DFT results

DFT (r2SCAN) run on Pd transport along the Σ11 (113)/[1-10] symmetric tilt grain boundary in face-centred cubic Rh (remark: this method missed its lab check) finished: Ea along [1-10], with any defect formation energy included = 2.42 eV, Ea along [33-2], with any defect formation energy included = 3.34 eV, activation energy in the easiest direction minus the bulk value = -1.15 eV, minimum Qgb plus segregation energy, relative to lattice diffusion = -1.31 eV
DFT (r2SCAN) run on intergranular diffusion of Si along the Σ5 (001) twist grain boundary of fcc Al (remark: this method missed its lab check) finished: Ea along [310], with any defect formation energy included = 0.90 eV, Ea along [-130], with any defect formation energy included = 0.84 eV, activation energy in the easiest direction minus the bulk value = -0.51 eV, minimum Qgb plus segregation energy, relative to lattice diffusion = -0.78 eV
DFT (r2SCAN) run on Al diffusion along the Σ3 (110) twist grain boundary in bcc Mo (remark: this method missed its lab check) finished: Ea along [1-12], with any defect formation energy included = 3.80 eV, Ea along [1-1-1], with any defect formation energy included = 3.54 eV, activation energy in the easiest direction minus the bulk value = -0.91 eV, minimum Qgb plus segregation energy, relative to lattice diffusion = -0.88 eV
DFT (PBEsol) run on Ru diffusion along the Rh(111)/Al-terminated α-Al2O3(0001) coincidence interface, surface cell ratio 3:1, misorientation 30°, ε1 = -2.2% and ε2 = -2.2% in Al2O3 (remark: the same calculation in r2SCAN missed its lab check; an idealized interface; not relaxed in its magnetic state; the cell's two interfaces act on each other across the thin layer) finished: Ea along [-101], with any defect formation energy included = 3.37 eV, Ea along [1-21], with any defect formation energy included = 3.37 eV, activation energy in the easiest direction minus the bulk value = -1.07 eV, minimum Qgb plus segregation energy, relative to lattice diffusion = -1.17 eV
RPBE run on copper diffusion along the CSL heterointerface of Ir(111) and O-terminated low-quartz SiO2(0001), surface cell ratio 13:4, misorientation 13.9°, ε1 = -0.4% and ε2 = -0.4% in SiO2 (remark: the same calculation in r2SCAN missed its lab check; an idealized interface) finished: Ea along [-101], with any defect formation energy included = 1.36 eV, Ea along [1-21], with any defect formation energy included = 1.36 eV, activation energy in the easiest direction minus the bulk value = -2.45 eV, minimum Qgb plus segregation energy, relative to lattice diffusion = -3.54 eV
DFT (PBEsol) run on volume diffusion of Si in fcc Ir (remark: the same calculation in r2SCAN missed its lab check) finished: activation energy for diffusion (including any defect formation energy) = 3.60 eV
DFT (PBEsol) run on diffusive transport of titanium along the Σ3[1-10](111) symmetric tilt GB in copper (fcc) (remark: the same calculation in r2SCAN missed its lab check) finished: Ea along [1-10], with any defect formation energy included = 1.93 eV, Ea along [11-2], with any defect formation energy included = 1.93 eV, activation energy in the easiest direction minus the bulk value = -0.04 eV, minimum Qgb plus segregation energy, relative to lattice diffusion = -0.03 eV
RPBE run on grain-boundary diffusion of Nb along the (10-12)[1-210] symmetric tilt boundary of hcp Ru (remark: the same calculation in r2SCAN missed its lab check) finished: Ea along [1-210], with any defect formation energy included = 3.64 eV, Ea along [10-1-1], with any defect formation energy included = 4.20 eV, activation energy in the easiest direction minus the bulk value = -1.08 eV, minimum Qgb plus segregation energy, relative to lattice diffusion = -1.61 eV
DFT (PBEsol) run on Mn diffusion along the coincidence interface of Cu(111) with O-terminated α-Al2O3(0001), matched at 13:4 surface cells, rotated by 13.9°, Al2O3 strained by -4.2% and -4.2% (remark: the same calculation in r2SCAN missed its lab check; an idealized interface; metastable, as the host can rebuild around the defect) finished: Ea along [-101], with any defect formation energy included = 1.18 eV, Ea along [1-21], with any defect formation energy included = 1.18 eV, activation energy in the easiest direction minus the bulk value = -0.85 eV, minimum Qgb plus segregation energy, relative to lattice diffusion = -3.18 eV
DFT (r2SCAN) run on P diffusion along the coincidence interface of Cu(111) with N-terminated WC-type TaN(0001), surface cell ratio 4:3, misorientation 30°, ε1 = -0.6% and ε2 = -0.6% in TaN (remark: this method missed its lab check; an idealized interface) finished: Ea along [-101], with any defect formation energy included = 1.54 eV, Ea along [1-21], with any defect formation energy included = 1.54 eV, activation energy in the easiest direction minus the bulk value = 0.04 eV, minimum Qgb plus segregation energy, relative to lattice diffusion = -0.41 eV
RPBE run on in-plane Ru diffusion at the Rh(111)/TiN(111) coincidence interface (Ti-terminated TiN), surface cell ratio 16:13, misorientation 13.9°, ε1 = -0.4% and ε2 = -0.4% in TiN (remark: the same calculation in r2SCAN missed its lab check; an idealized interface; metastable, as the host can rebuild around the defect) finished: Ea along [-101], with any defect formation energy included = 3.37 eV, Ea along [1-21], with any defect formation energy included = 3.37 eV
rev-vdW-DF2 run on C diffusion along the coincidence interface of Mo(110) with two sheets of graphene, 16:22 interface supercell, layers twisted by 6.2°, graphene lattice strained -0.1% and -2.6% (remark: the same calculation in r2SCAN missed its lab check; an idealized interface; some host atoms leave their sites in the lowest form) finished: Ea along [-111], with any defect formation energy included = 1.84 eV, Ea along [1-12], with any defect formation energy included = 1.84 eV, activation energy in the easiest direction minus the bulk value = 0.58 eV, minimum Qgb plus segregation energy, relative to lattice diffusion = -1.18 eV